Calculated properties

LiMgGa2Ge2 (space group P3m1), +4.5% shear deformation between [0001] and [1-100]
functional: MACE-MPA-0 (machine-learned potential)
strain-induced change in total energy: 1.944 meV/atom
shear stress: 0.733 GPa

lutetium scandium oxide (space group R3m), +1.5% uniaxial strain parallel to [0001]
functional: GGA-PBEsol
strain-induced change in total energy: 1.365 meV/atom
uniaxial stress (+ tensile, − compressive): 2.481 GPa